Relaxed structures from a DFT study of gaseous Sn(Me-amd)2; name: bis(N,N'-dimethylacetamidinato)tin

They can include metastable forms and fragments. An ion may have rearranged or come apart. Learned potentials proposed many of the starting structures.

The neutral form of Sn(Me-amd)2 (8 C, 18 H, 4 N and 1 Sn atoms, singlet), relaxed in ωB97X-D3(BJ):
31
pbc="F F F"
Sn 1.758 0.184 -0.502
C -0.64 -1.722 -1.906
N -0.019 -0.463 -1.58
C -0.486 0.736 -1.923
C -1.677 0.948 -2.822
N 0.212 1.726 -1.409
C -0.046 3.104 -1.748
H -1.674 -1.798 -1.521
H -0.663 -1.926 -2.992
H -0.061 -2.527 -1.43
H -2.417 1.594 -2.325
H -1.361 1.465 -3.742
H -2.162 0.004 -3.101
H 0.675 3.746 -1.219
H 0.061 3.316 -2.829
H -1.059 3.433 -1.445
C 1.498 -2.975 1.308
N 1.262 -1.585 0.996
C 0.756 -0.727 1.852
C 0.241 -1.061 3.228
N 0.731 0.522 1.383
C 0.138 1.634 2.079
H 2.144 -3.124 2.193
H 0.56 -3.537 1.476
H 2.008 -3.448 0.454
H 0.784 -0.476 3.987
H 0.344 -2.127 3.462
H -0.822 -0.785 3.305
H -0.939 1.481 2.282
H 0.633 1.857 3.043
H 0.222 2.529 1.445

The cation of Sn(Me-amd)2 (8 C, 18 H, 4 N and 1 Sn atoms, charge +1, doublet), relaxed in ωB97X-D3(BJ):
31
pbc="F F F"
Sn 1.273 0.135 -0.363
C -0.985 -1.727 -1.971
N -0.29 -0.503 -1.621
C -0.572 0.72 -2.071
C -1.638 1.041 -3.072
N 0.206 1.642 -1.524
C 0.194 3.051 -1.866
H -2.061 -1.668 -1.74
H -0.86 -1.983 -3.035
H -0.562 -2.548 -1.376
H -2.357 1.75 -2.635
H -1.183 1.531 -3.946
H -2.175 0.145 -3.404
H 0.949 3.572 -1.261
H 0.44 3.219 -2.927
H -0.785 3.511 -1.652
C 1.73 -2.868 1.273
N 1.293 -1.496 1.093
C 0.758 -0.719 2.019
C 0.434 -1.136 3.419
N 0.518 0.512 1.56
C -0.103 1.58 2.319
H 2.504 -2.956 2.052
H 0.889 -3.533 1.526
H 2.167 -3.225 0.33
H 0.952 -0.474 4.13
H 0.725 -2.174 3.617
H -0.647 -1.027 3.595
H -1.103 1.293 2.683
H 0.513 1.884 3.181
H -0.223 2.454 1.665

The anion of Sn(Me-amd)2 (8 C, 18 H, 4 N and 1 Sn atoms, charge -1, doublet), relaxed in ωB97X-D3(BJ):
31
pbc="F F F"
Sn 2.049 1.211 -0.124
C -0.898 1.535 0.623
N -0.079 1.555 -0.583
C -0.717 1.374 -1.778
C -2.14 0.833 -1.76
N -0.254 1.641 -2.958
C 1.032 2.296 -3.063
H -1.748 2.24 0.56
H -1.299 0.537 0.882
H -0.282 1.852 1.479
H -2.838 1.573 -1.337
H -2.441 0.618 -2.793
H -2.226 -0.08 -1.15
H 1.875 1.584 -3.008
H 1.099 2.805 -4.041
H 1.197 3.053 -2.268
C -0.667 -3.186 1.811
N 0.169 -2.046 2.118
C 0.694 -1.386 1.127
C 0.458 -1.773 -0.32
N 1.494 -0.312 1.342
C 1.726 0.005 2.739
H -1.537 -2.939 1.166
H -0.123 -4.012 1.306
H -1.074 -3.601 2.749
H -0.6 -1.635 -0.592
H 0.698 -2.838 -0.472
H 1.067 -1.176 -1.013
H 0.788 0.262 3.269
H 2.16 -0.853 3.282
H 2.414 0.864 2.806
